First-principles data

- B4 zinc(II) oxide, Na on the Zn site adjacent to Ag on the Zn site, charge 0, Cs symmetry, atom: the defect's Na, with 4 O as neighbours: HSE06 at r2SCAN's lattice single-atom (Einstein) wavenumber (stiffest axis, with all other atoms held) 282 cm-1
- bare Rh(111), band of the antisymmetric Si-C stretch of CH3 bonded to Si (mixed with the rock of CH3 bonded to Si; 2 modes per cell) at the reacting site after the step SiMe3(NMe2) → SiMe3* + NMe2*, 1.0 nm² cell: r2SCAN+rVV10 (remark: such values missed their lab check in r2SCAN+rVV10; the product may have lower forms) harmonic wavenumber of the band's lowest mode 651 cm-1, harmonic wavenumber of the band's highest mode 672 cm-1
- amorphous Ga-Zn oxide (Ga:Zn = 1:1), O atom (neighbours Ga at 1.82 Å (which has 4 O), Zn at 2.01 Å (3 O), Zn at 2.07 Å (4 O), Ga at 2.10 Å (5 O); 2.61 Å from the defect) at an O vacancy with one H 2.2 Å away (charge -1; as H on metal; the missing O was bonded to 1 Ga and 3 Zn; the metals nearest to the vacant site are Zn at 1.5 Å, Zn at 1.9 Å, Zn at 2.1 Å, Ga at 2.3 Å and Ga at 3.4 Å): LAK ΔSCF on r2SCAN geometries (remark: not checked against measurements; a learned potential made the glass; the structure isn't a minimum in HSE06; metals trap two of the electrons; without the cell's charged background, about 0.2 eV higher per unit of positive charge) core-level O 1s binding-energy shift (relative to its element's mean in the defect-free film) -0.62 eV
- α-cristobalite SiO2(101) with 4.9 single silanols per nm², Si atom (in C3H9O5Si; bonded to 3 O, and to O of the surface) of the adsorbed product of the step O-SiMe(OMe)2* + O3 → O-Si(OMe)2(OOOMe)* (earlier: SiMe(OMe)3 binds at O-H and loses OMe as MeOH), coverage 0.61 per nm²: r2SCAN ΔSCF on r2SCAN+rVV10 geometries (remark: its lab check passed, but had no case like this; the product may have lower forms) core-level Si 2p3/2 binding energy (from the vacuum level of the adsorbate-free surface, calibrated to one measured line) 108.58 eV, core-level Si 2p3/2 binding-energy shift (relative to the substrate's own line) -0.07 eV, initial-state part of the Si 2p3/2 shift (relative to the substrate's own line) -0.05 eV, final-state (screening) part of the Si 2p3/2 shift (relative to the substrate's own line) -0.02 eV
- Si2H6* + Cl* → SiH3SiH2* + HCl* on Si-terminated tetragonal MoSi2(112) at a precoverage of 8.1 Cl/nm², 1.24 nm² of surface per periodic cell: rev-vdW-DF2 (remark: this method missed its lab check on clean surfaces' barriers; the layer has a lower arrangement that the search missed; the barrier may be too high, as the path starts above the reactants' lowest state; the surface itself rearranges; the layer rearranges into a higher form than its reference, and a lower one may exist; may include a further rebuilding of the surface) energy of the transition state less that on the clean surface, both relative to the gas 1.73 eV
- unpassivated Cu(110) surface, reaction SiH2Cl2 → SiH2Cl* + Cl* (dissociative adsorption), cell cross-section 1.08 nm² parallel to the surface: r2SCAN+rVV10 (remark: not checked against measurements; other bonds change too) reaction energy (from the separated reactants to the product) -2.44 eV
- the reactant complex of the gas-phase ligand exchange NbHF4 + AlH3 → NbH2F3 + AlH2F, singlet: PBE0-D3(BJ)//ωB97X-D3(BJ) (remark: not checked against measurements) enthalpy at 298 K relative to the separated reactants -101.6 kJ/mol
- α-bismuth(III) selenide, Na interstitial: r2SCAN+rVV10 distance from the Na atom to its nearest neighbour, Se (charge +1) 2.83 Å
- the gas-phase reaction RhCl(PF3)2 → RhCl(PF3) + PF3: a collision-limit estimate on PBE0-D3(BJ) (remark: not checked against measurements; spin-orbit coupling is treated only roughly; a ground state's spin is unsure) log10 of an upper bound on the high-pressure rate constant in s⁻¹ (200 °C) -2.5, log10 of an upper bound on the high-pressure rate constant in s⁻¹ (300 °C) 1.4
- glassy AlOF, ligand transfer F* + SiBr4 → Br* + SiFBr3, which hands Br to a top Al atom (originally bonded to 4 F and 2 O), simulation cell with a 1.39 nm² cross-section parallel to the surface: HSE06-D3(BJ)//r2SCAN+rVV10 (remark: r2SCAN+rVV10 missed its lab check on barriers; a lower path may exist; one site of one small amorphous model; the barrier may be largely the molecule's release from another site; the starting site has a lower form) activation barrier (from the adsorbed state) 1.42 eV, transition-state energy (relative to the separated reactants) 0.65 eV, reverse barrier (from the adsorbed products) 0.75 eV
- decomposition of CH3Br* to CH3* and Br* on the Sc/Si-terminated (010) surface of ScSi indexed with c < a < b: rev-vdW-DF2 (remark: not checked against measurements) reaction energy (each species adsorbed separately) -2.57 eV
- initially bare cubic TaN(100), then modified (N replaced by 3 Cl: 2.6 per nm²), recoil ejection of Cl from the surface, outermost Cl atom with 1 Cl-Ta bond to the surface, recoil along the outward surface normal, 0.77 nm² cell, 0 K: r2SCAN (remark: not checked against measurements; r2SCAN probably overstates the slab's magnetism) frozen-atom removal energy (to take neutral Cl far away with every atom frozen) 4.39 eV